Computed values

| Formula | Space group | System | Theory | Remark | Result |
|---|---|---|---|---|---|
| HgBe3S3Se | R3m | +2% uniaxial strain along [11-20] | vdW-DF2 | - | strain energy 1.816 meV per atom; tension-positive uniaxial stress 1.570 GPa |
| PtO2 | P63mc | -2% biaxial strain in the (0001) plane | r²SCAN+D3(BJ) | - | strain energy 13.82 meV per atom; mean in-plane stress σ_∥ (positive = tensile) -9.277 GPa |
| Cs2PdH4 | P42/mnm | uniaxial strain ε = +2.4% along [001] | PET-OMAD-S (machine-learned potential) | - | strain energy 0.624 meV per atom; tension-positive uniaxial stress 0.268 GPa |
| ordered MgBr0.5I1.5 | Pm | uniaxial strain ε = -1.5% along [010] | rVV10 | - | strain energy 1.059 meV per atom; tension-positive uniaxial stress -0.675 GPa |
| BaPt2As | I-42d | uniaxial strain ε = -1% along [110] | HSE06 | - | strain energy 0.241 meV per atom; tension-positive uniaxial stress -0.292 GPa |
| WSSe | R3m | (0001) plane strained biaxially by +1% | rev-vdW-DF2 | - | strain energy 2.982 meV per atom; mean in-plane stress σ_∥ (positive = tensile) 2.450 GPa |
| α-quartz GeO2 | P3121 | uniaxial strain ε = -0.8% along [1-100] | mBEEF | - | strain energy 1.243 meV per atom; tension-positive uniaxial stress -1.120 GPa |
| BeZnGe2As4 | I-4 | +6.75% shear strain between [100] and [001] | r²SCAN | - | strain energy 19.05 meV per atom; shear stress τ 4.283 GPa |
| D03 Cu3Al | - | uniaxial strain ε = -0.75% along [111] | PET-OMat-S (machine-learned potential) | - | strain energy 0.568 meV per atom; tension-positive uniaxial stress -1.957 GPa |
| In4Al2P3Sb3 | P3m1 | uniaxial strain ε = +1.6% along [11-20] | r²SCAN+D3(BJ) | - | strain energy 1.527 meV per atom; tension-positive uniaxial stress 1.192 GPa |
| wurtz-stannite Ag2CdSiS4 | - | (010) plane strained biaxially by -0.8% | r²SCAN+D4 | - | strain energy 0.578 meV per atom; mean in-plane stress σ_∥ (positive = tensile) -0.524 GPa |
| CaB2HfO6 | R-3c | -3.6% biaxial strain in the (0001) plane, other dimensions held | r²SCAN | - | strain energy 33.85 meV per atom; mean in-plane stress σ_∥ (positive = tensile) -14.43 GPa |
| InGa3Te2S2 | P3m1 | +1.12% shear strain between [1-100] and [11-20] | LDA | - | strain energy 0.217 meV per atom; shear stress τ 0.277 GPa |
| Nb3CrC4 | Pm-3m | (001) plane strained biaxially by -1% | PET-OMat-S (machine-learned potential) | - | strain energy 4.563 meV per atom; mean in-plane stress σ_∥ (positive = tensile) -6.752 GPa |
| La3LuO6 | P3m1 | uniaxial strain ε = +1.2% along [0001] | r²SCAN | - | strain energy 0.696 meV per atom; tension-positive uniaxial stress 1.210 GPa |
| ZrS2 | P63mc | uniaxial strain ε = +1% along [11-20] | PET-OMat-S+D3(BJ) (machine-learned potential) | - | strain energy 0.839 meV per atom; tension-positive uniaxial stress 1.216 GPa |
| K2Ca2BiAs | P4mm | ε_biax = +1.5% in the (001) plane, all other strains zero | r²SCAN | - | strain energy 2.383 meV per atom; mean in-plane stress σ_∥ (positive = tensile) 0.663 GPa |
| CsLiMnTe2 | I-4m2 | -1.6% biaxial strain in the (001) plane | SevenNet-0 (machine-learned potential) | not the ground state | strain energy 1.585 meV per atom; mean in-plane stress σ_∥ (positive = tensile) -0.447 GPa |
| Pt | - | uniaxial strain ε = +1% along [111] | PET-MAD-S 1.6 (machine-learned potential) | - | strain energy 0.507 meV per atom; tension-positive uniaxial stress 1.041 GPa |
| AlN | - | uniaxial strain ε = -1% along [0001] | PBEsol | - | strain energy 1.027 meV per atom; tension-positive uniaxial stress -3.043 GPa |
| AgAlSiS4 | I-4 | +1% biaxial strain in the (001) plane, other dimensions held | MACE-MPA-0 (machine-learned potential) | - | strain energy 1.117 meV per atom; mean in-plane stress σ_∥ (positive = tensile) 0.778 GPa |
| ordered HgSe0.8Te0.2 | R3m | uniaxial strain ε = -1.2% along [0001] | r²SCAN | - | strain energy 0.750 meV per atom; tension-positive uniaxial stress -0.643 GPa |
| wurtzite AlAs | P63mc | uniaxial strain ε = -1.2% along [0001] | PET-OMat-S (machine-learned potential) | - | strain energy 1.411 meV per atom; tension-positive uniaxial stress -1.572 GPa |
| CsBrF2 | R-3m | +1.5% biaxial strain in the (0001) plane | AM05 | - | strain energy -0.038 meV per atom; mean in-plane stress σ_∥ (positive = tensile) 0.226 GPa |
| WO3 | P4/nmm | strained +3% in shear between [001] and [110] | AM05 | - | strain energy 2.305 meV per atom; shear stress τ 1.752 GPa |
| BaCu2O2 | I41/amd | strained +6.75% in shear between [001] and [100] | rigid-ion Morse (force field) | - | strain energy 3.466 meV per atom; shear stress τ 1.039 GPa |
| Rb2Cu2HfS4 | C222 | uniaxial strain ε = -1.5% along [001] | LDA+U | - | strain energy 1.248 meV per atom; tension-positive uniaxial stress -1.190 GPa |
| Ga2Al3P3As2 | R3m | -0.5% biaxial strain in the (0001) plane | MACE-MPA-0 (machine-learned potential) | - | strain energy 0.613 meV per atom; mean in-plane stress σ_∥ (positive = tensile) -0.904 GPa |
| ordered MoS0.5SeTe0.5 | Pm | ε_biax = +2% in the (001) plane, all other strains zero | LDA | - | strain energy 10.70 meV per atom; mean in-plane stress σ_∥ (positive = tensile) 4.300 GPa |
| 1T-SnSe2 | P-3m1 | uniaxial strain ε = +1.5% along [1-100] | LDA | - | strain energy 1.504 meV per atom; tension-positive uniaxial stress 1.256 GPa |
| Zr2S | P63/mmc | uniaxial strain ε = +1.5% along [0001] | PET-OMAD-S (machine-learned potential) | - | strain energy 2.059 meV per atom; tension-positive uniaxial stress 2.275 GPa |
| MAX-phase Ti2AlN | - | (0001) plane strained biaxially by -1% | CHGNet 0.3.0 (machine-learned potential) | - | strain energy 2.422 meV per atom; mean in-plane stress σ_∥ (positive = tensile) -2.834 GPa |